## Al₂GaInSb₄ (Amm2)
TASK results
calculated band gap: 0.9 eV

## Ag₂Rh₅ (I4/mmm), uniaxial [001] strain of +3%
HSE06 results
density of electronic states g(E) within roughly 0.2 eV on either side of the Fermi level: 0.704 states/eV per atom
strain energy per atom: 6.781 meV per atom
stress along the uniaxial loading direction (positive for tension): 4.906 GPa